Simulation summary

| Formula | Symmetry | Functional | Result | measured |
|---|---|---|---|---|
| BaPt3Ge2 | C2/m | r²SCAN | plasma frequency 2.65 eV; rms Fermi velocity 3.54 ×10⁵ m/s; resistivity times mean free path 27.5 ×10⁻¹⁶ Ω m²; lowest plasma frequency 2.03 eV; highest plasma frequency 3.19 eV; resistivity times mean free path along best axis 19.5 ×10⁻¹⁶ Ω m² | - |
| TiV3N4 | Pm-3m | r²SCAN | plasma frequency 2.42 eV; rms Fermi velocity 2.00 ×10⁵ m/s; resistivity times mean free path 19.0 ×10⁻¹⁶ Ω m² | - |
| Ba2AgGe3 | Fmmm | r²SCAN | plasma frequency 1.05 eV; rms Fermi velocity 2.65 ×10⁵ m/s; resistivity times mean free path 133 ×10⁻¹⁶ Ω m²; lowest plasma frequency 0.79 eV; highest plasma frequency 1.41 eV; resistivity times mean free path along best axis 82.2 ×10⁻¹⁶ Ω m² | - |
| Au5Zn2 | C2/c | r²SCAN | plasma frequency 6.70 eV; rms Fermi velocity 11.2 ×10⁵ m/s; resistivity times mean free path 12.7 ×10⁻¹⁶ Ω m²; lowest plasma frequency 5.79 eV; highest plasma frequency 7.21 eV; resistivity times mean free path along best axis 10.9 ×10⁻¹⁶ Ω m² | - |
| CaPt2Al3 | P6/mmm | r²SCAN | plasma frequency 4.54 eV; rms Fermi velocity 5.79 ×10⁵ m/s; resistivity times mean free path 15.6 ×10⁻¹⁶ Ω m²; lowest plasma frequency 3.51 eV; highest plasma frequency 6.09 eV; resistivity times mean free path along best axis 10.1 ×10⁻¹⁶ Ω m² | - |
| Zr3PdPtAuZn3 | P-6 | r²SCAN | plasma frequency 3.25 eV; rms Fermi velocity 3.18 ×10⁵ m/s; resistivity times mean free path 17.2 ×10⁻¹⁶ Ω m²; lowest plasma frequency 2.14 eV; highest plasma frequency 4.76 eV; resistivity times mean free path along best axis 9.05 ×10⁻¹⁶ Ω m² | - |
| BaPt4Au8 | I4/mmm | r²SCAN | plasma frequency 4.32 eV; rms Fermi velocity 5.36 ×10⁵ m/s; resistivity times mean free path 15.5 ×10⁻¹⁶ Ω m²; lowest plasma frequency 4.21 eV; highest plasma frequency 4.37 eV; resistivity times mean free path along best axis 14.9 ×10⁻¹⁶ Ω m² | - |
| Sc3Mg4Al | Immm | r²SCAN | plasma frequency 3.28 eV; rms Fermi velocity 3.64 ×10⁵ m/s; resistivity times mean free path 18.3 ×10⁻¹⁶ Ω m²; lowest plasma frequency 2.77 eV; highest plasma frequency 3.65 eV; resistivity times mean free path along best axis 16.5 ×10⁻¹⁶ Ω m² | - |
| ZrPtAuZn | F-43m | r²SCAN | plasma frequency 5.97 eV; rms Fermi velocity 6.82 ×10⁵ m/s; resistivity times mean free path 9.73 ×10⁻¹⁶ Ω m² | - |
| RuO2 (ruthenia) | P2_1/c | r²SCAN | plasma frequency 0.81 eV; rms Fermi velocity 1.07 ×10⁵ m/s; resistivity times mean free path 85.5 ×10⁻¹⁶ Ω m²; lowest plasma frequency 0.76 eV; highest plasma frequency 0.90 eV; resistivity times mean free path along best axis 69.1 ×10⁻¹⁶ Ω m² | RuO2 (P42/mnm): plasma energy 5.22 eV (Drude term of Drude-Lorentz fit, bulk) |
| W4Mo5 | I4/mmm | r²SCAN | plasma frequency 7.48 eV; rms Fermi velocity 8.55 ×10⁵ m/s; resistivity times mean free path 7.99 ×10⁻¹⁶ Ω m²; lowest plasma frequency 7.39 eV; highest plasma frequency 7.66 eV; resistivity times mean free path along best axis 7.69 ×10⁻¹⁶ Ω m² | - |
| Fe2Pd9Zn | P4/mmm | r²SCAN | plasma frequency 4.50 eV; rms Fermi velocity 3.88 ×10⁵ m/s; resistivity times mean free path 12.2 ×10⁻¹⁶ Ω m²; lowest plasma frequency 4.28 eV; highest plasma frequency 4.61 eV; resistivity times mean free path along best axis 11.4 ×10⁻¹⁶ Ω m² | - |